Calculated properties

According to HSE, the point defect Li_i (q = 0) in Al2Ga3Sc3N8 in P-4, No. 81 (supercell size: 32 atoms) has a calculated widest gap near the Fermi level of 3.908 eV and a calculated gap between filled and empty levels of 0.000 eV.
At the vdW-DF-C09 level, the (110) NiCoFe3 surface in P4mm, No. 99 (3.5 Å thick film) shows a net moment of 2.20 μB per atom.